aqueous silicon–hydrogen bond oxidation in the Si(SiH$_3$)F$_2$–H cluster model of Si with peracetic acid as the oxidizing agent, stepwise oxidation mechanism, 3 additional explicit waters, etchant concentration 1 mol/L / ωB97M-V/C-PCM//B3LYP-D4 (remark: this method missed its lab check) / G$_{rel}$ of the reactant complex (RC) at 25 °C, with the infinitely separated reactants set to zero 26.9 kJ mol⁻¹ / first transition-state free energy with respect to infinitely separated reactants (silicon–oxygen bond formation and hydrogen transfer, 25 °C) 35.9 kJ mol⁻¹ / ΔG of the adduct intermediate with respect to the separate reactants at 25 °C 44.1 kJ mol⁻¹ / free energy of the second transition state (H–O bond forming, Si–H and O–O bonds breaking, hydrogen transfer) with respect to the isolated reactants at 25 °C 85.7 kJ mol⁻¹ / Gibbs free energy of the product complex relative to the separated reactants at 25 °C -436.8 kJ mol⁻¹
amorphous Al$_2$O$_3$ film surface carrying 7.2 fluorine atoms per nm², ligand transfer F* + AlCl(CH3)2 → CH3* + AlFCl(CH3), which hands CH3 to a top Al atom (originally bonded to 2 O and 2 F), 1.11 nm² surface cell / r2SCAN+rVV10 (remark: this method missed its lab check on barriers; a higher saddle may lie on the way; one patch of a glass that a learned potential made; the surface is metastable, as it has a lower form) / activation barrier relative to the adsorbed state 1.02 eV / transition-state energy vs. reactants at infinite separation -0.96 eV / backward barrier from the adsorbed product state 0.48 eV / effective activation energy E$_a$,eff (largest uphill climb from any state to a later one, desorption included) 1.88 eV
graphite(0001) surface, one impact of a neutral 5 eV Ar atom, target at 0 K, bombarded at 60° to the normal, line of incidence 1.79 and 1.37 Å from two C atoms in the top surface plane, depth zero at the highest host atom, negative on the vacuum side / r2SCAN molecular dynamics (remark: the total energy wasn't well conserved; one trajectory, not a mean) / projectile kinetic energy E$_k$ at time 72.8 fs 3.54 eV / projectile kinetic energy E$_k$ at time 88.4 fs 3.64 eV / projectile kinetic energy E$_k$ at time 119.6 fs 3.79 eV / projectile kinetic energy E$_k$ at time 135.2 fs 3.82 eV / projectile kinetic energy E$_k$ at time 150.7 fs 3.84 eV / projectile kinetic energy E$_k$ at time 181.9 fs 3.84 eV
V$_2$B$_3$ (No. 63), (011) single crystal, in-plane transport perpendicular to [100], fully diffuse surface scattering (p = 0) / r2SCAN + a Boltzmann size-effect model (remark: not checked against measurements; its bulk resistivity comes from a calculation that missed its lab check) / resistivity at 295 K for a film thickness of 5 nm 30.0 μΩ-cm / resistivity at 295 K for a film thickness of 10 nm 23.2 μΩ-cm / resistivity at 295 K for a film thickness of 20 nm 19.7 μΩ-cm
SiH$_3$Cl(ads) → SiH$_3$(ads) + Cl(ads) on Ti$_5$Si$_3$(0001) with mixed Si/Ti termination / harmonic transition-state theory on r2SCAN+rVV10//rev-vdW-DF2 (remark: the same calculation in rev-vdW-DF2 missed its lab check on barriers; run without spin, with rev-vdW-DF2's change with spin added; the program warned about an electronic state; an earlier saddle may be higher; it probably has a faster way to split; no saddle, and the path may rise further) / log10 k$_{fwd}$ (s⁻¹) at 200 °C 12.2 / log10 k$_{fwd}$ (s⁻¹) at 300 °C 12.3 / log10 k$_{fwd}$ (s⁻¹) at 400 °C 12.4 / log10(k$_{rev}$/s⁻¹) at 300 °C, per site at unit coverages -1.1 / log10 of the reaction probability per gas-surface collision at 300 °C 0.0
surface reaction cyclo[CH$_2$CH$_2$CHCHCH](ads) → CpH(ads) + H(ads) on Al/Sc-terminated Al$_3$Sc(111) / optB88-vdW//rev-vdW-DF2 (remark: not checked against measurements) / energy of reaction with all species adsorbed separately -0.18 eV
bare Si(100), with buckled dimers (p(2×2)) versus amorphous Si2N2O with 1.7 NH2, 3.4 OH and 3.4 NH per nm², initial uptake of SiH3Cl with no inhibitor, precursor pressure at the surface 10 Pa / transition-state theory on rev-vdW-DF2//r2SCAN+rVV10 (no better than guessing on published processes) (remark: this method missed its lab check on sticking probabilities; first steps on ideal surfaces, not a film's selectivity; one patch of a glass that a learned potential made; the slab has a lower form; this approach missed its lab check on selectivity) / log10 S at 400 °C (S being the uptake rate on bare Si divided by that on Si$_2$N$_2$O) 4.5 / log10 S at 500 °C (S being the uptake rate on bare Si divided by that on Si$_2$N$_2$O) 3.8
the reaction SiCl3OC(CH3)(CHC(CH3)(O))* → acac* + SiCl3* on Ni/Si-terminated NiSi(111), acac: acetylacetonate / harmonic transition-state theory on RPBE//rev-vdW-DF2 (remark: a lower, chelated state may have been missed; only an estimate, as no saddle converged) / log10 k$_{fwd}$ (s⁻¹) at 200 °C -1.4 / log10 k$_{fwd}$ (s⁻¹) at 300 °C 1.1 / log10 k$_{fwd}$ (s⁻¹) at 400 °C 2.8
model SiOCH: methylated a-SiO$_2$, 2.8 Si-CH$_3$ nm⁻², 1.4 OH nm⁻², reaction O-H* + HfCl4 → O-HfCl3* + HCl at a full inhibitor layer of bis(dimethylamino)dimethylsilane (bound by SiMe2(NMe2)2 + H* → SiC4H12N* + C2H7N; 0.7 per nm²), 1.45 nm² slab cell, gas phase at 10 Pa / transition-state theory on r2SCAN+rVV10 (remark: not checked against measurements; one patch of a glass that a learned potential made; the slab may have a lower form; with estimated vibrations) / base-10 logarithm of the product desorption rate constant in s⁻¹ at 250 °C 11.4 / log10 of the reactive uptake coefficient at 250 °C -5.7
CH$_2$NH$_2$* → CHNH$_2$* + H* step on the Ni-terminated δ-Ni$_2$Si(100) slab (axes b < a < c) / harmonic transition-state theory on rev-vdW-DF2 (remark: this method missed its lab check on barriers) / log10 k$_{fwd}$ (s⁻¹) at 200 °C 6.1 / log10 k$_{fwd}$ (s⁻¹) at 300 °C 7.3 / log10 k$_{fwd}$ (s⁻¹) at 400 °C 8.2 / log10(k$_{rev}$/s⁻¹) at 300 °C, per site at unit coverages 9.4
N-segregated Mo(110)/Ti(0001) coincidence interface, areal solute density 1/1.05 nm⁻², commensurate 15:14 surface cells, θ = 0.4°, ε(Ti) = 1.4%, -0.6% / PBEsol (remark: the same calculation in r2SCAN missed its lab check; an idealized interface, with no sites tried inside the Ti; the partner has distorted) / Rice-Wang embrittlement energy per solute atom, signed negative for embrittlers and positive for cohesion enhancers, solute ending up on the Mo fracture surface 1.39 eV
hafnium zirconate (HfZrO$_4$) (No. 7), V$_\text{Zr}$–V$_\text{O}$ complex, ordered alloy, ground-state structure in each charge state / DD-r2SCAN (remark: the supercell may bias an open shell's anisotropy; not checked against measurements) / change in formation energy per unit tensile biaxial strain in the (001) plane for charge state -3 with the Fermi level at the valence band maximum -42 meV/% / strain sensitivity of the charged-state formation energy at the VBM, q = -3, uniaxial tensile stress along [100], signed per unit tensile strain 52 meV/%
bond cleavage in MoO(OH)* yielding MoO* and OH* on a hexagonal MoSi$_2$(10$\bar{1}$1) surface terminated by Si atoms / RPBE//rev-vdW-DF2 (remark: this method puts whole depositions too far uphill) / energy of reaction with all species adsorbed separately 0.26 eV
breakup of the free negative ion LuI$_2$⁻ into LuI and I⁻ fragments / ωB97M-V//ωB97X-D3(BJ) (remark: not checked against measurements) / dissociation energy D_0 2.00 eV
Cu$_2$O(100) with a bridging OH density of 5.6 nm⁻², as a model of the native oxide on Cu, reaction [C6H6N]* + Hf(NMe2)4 → NMe2* + [C6H6N]Hf(NMe2)3 (Hf(NMe2)4 = tetrakis(dimethylamido)hafnium) at a full inhibitor layer of aniline (bound by aniline + OH* → C6H6N* + H2O; 4.2 per nm²), less one molecule per cell,, 1.43 nm² slab cell, gas phase at 10 Pa / transition-state theory on rev-vdW-DF2//r2SCAN+rVV10 (remark: not checked against measurements; a higher saddle may lie on the way; an unconfirmed saddle; in the adsorbed product the ligand only bridges to the surface; the separated products may be too high; with estimated vibrations) / log10 of the net rate per site in s⁻¹ at 150 °C, for this reaction in the absence of competing ones -29.4 / log10 of the net rate per site in s⁻¹ at 250 °C, for this reaction in the absence of competing ones -25.1 / log10 of the net rate per site in s⁻¹ at 350 °C, for this reaction in the absence of competing ones -22.1
OH-terminated a-MoO$_3$ (4.1 OH/nm²) as a model for molybdenum native oxide, reaction MoCl5 → MoCl4* + Cl*, 1.46 nm² slab cell, gas phase at 10 Pa / transition-state theory on optB88-vdW//r2SCAN+rVV10 (remark: r2SCAN+rVV10 missed its lab check on sticking probabilities; an upper limit; from a constrained structure, not a true saddle; one patch of a glass that a learned potential made; with estimated vibrations) / log10[k(250 °C)/s⁻¹] for the adsorbed precursor state reacting 9.2
Ti–Ir pair (neutral atoms, isolated), lowest state found, φ defined by V(r) = (Z_1Z_2e²/4πε_0r)φ(r) / scalar-relativistic r2SCAN (remark: not checked against measurements) / screening function of the repulsive pair potential at 0.7 Å 0.0195 / screening function of the repulsive pair potential at 0.8 Å 0.0127 / screening function of the repulsive pair potential at 0.9 Å 0.00827
aqueous-phase Si–N bond breaking by H$_3$PO$_4$ in silicon nitride modeled by the Si(NHSiH$_3$)$_2$(NH$_2$)-NH$_2$ cluster, 3 additional explicit H₂O, etchant at 1 mol L⁻¹, associative reaction path / LC-ωPBE-D3(BJ)/SMD//B3LYP-D4 (remark: this method missed its lab check; the change with temperature is unreliable; ωB97M-V's Si-N barriers are far below those from measured etch rates) / per-bond log10 TST rate (rate in s⁻¹) for 1 M etchant at T = 80 °C 9.2 / per-bond log10 TST rate (rate in s⁻¹) for 1 M etchant at T = 160 °C 7.8
the aqueous equilibrium [Zn(H2O)6]²⁺ + CN⁻ ⇌ [Zn(CN)(H2O)5]⁺ + H2O, ligand, in any protonation state: cyanide / r2SCAN-D4/SMD//B3LYP-D4 with 12 explicit outer waters (remark: the same calculation in ωB97M-V/SMD missed its lab check; the method's mean absolute error on like measurements is 1.9 log units) / base-10 logarithm of the binding constant K at 25 °C 7.4
SiMe4 adsorbed on bare TiN(100), adsorbed without dissociation, 0.86/nm² / r2SCAN+rVV10 / surface distortion energy 0.01 eV / deformation energy of the adsorbate 0.07 eV / interaction energy of the deformed adsorbate and surface -0.64 eV / nonlocal dispersion contribution to the adsorption energy -0.39 eV
gaseous AsH2(SiMe3), name: (trimethylsilyl)arsine / B2GP-PLYP-D3(BJ)//ωB97X-D3(BJ) (remark: not checked against measurements) / vertical IE 8.89 eV / AIE 8.09 eV
solid Ni(C6H9O2)2 (C6H9O2 has SMILES CC(=O)C(C)=C(C)[O-]), molecular crystal, sp. gr. P$\bar{1}$, Z(primitive) = 1 / rev-vdW-DF2 (remark: this method missed its lab check on differences between like compounds; melting and decomposition are ignored; this method overstates metal-organics' vapor pressures, on average over tenfold; a free molecule has an imaginary mode; this functional's sublimation energies depend on the pseudopotentials) / vapour pressure at 25 °C expressed as log₁₀(p/Pa) -5.5 / vapour pressure at 125 °C expressed as log₁₀(p/Pa) 0.2 / vapour pressure at 175 °C expressed as log₁₀(p/Pa) 2.1 / vapour pressure at 225 °C expressed as log₁₀(p/Pa) 3.6 / T$_{sub}$ at a vapor pressure of 1 Torr 449 K
titanium disilicide (TiSi$_2$) (No. 70), C atoms dispersed at random in the lattice interstices, mean over directions with stationary atoms, 2.9 defects for every 100 sites of the host lattice / PBEsol + Kubo-Greenwood (remark: not checked against measurements) / residual resistivity ρ$_0$ 54.2 μΩ-cm / residual resistivity per unit defect concentration 19 μΩ cm per % of sites
Lu$_2$Ni$_2$In (No. 127), r²SCAN geometry / HSE06 + Boltzmann transport with a constant relaxation time (remark: the same calculation in r2SCAN missed its lab check on Hall coefficients for a constant mean free path) / low-field Hall coefficient R$_0$ for H ∥ a at T = 295 K -2.63 ×10⁻¹⁰ m³/C / ordinary weak-field Hall coefficient at 295 K with the field along the c axis (negative for electron-like carriers) -7.32 ×10⁻¹⁰ m³/C / direction-averaged ordinary low-field Hall coefficient R$_H$ at 295 K (negative for electrons) -4.20 ×10⁻¹⁰ m³/C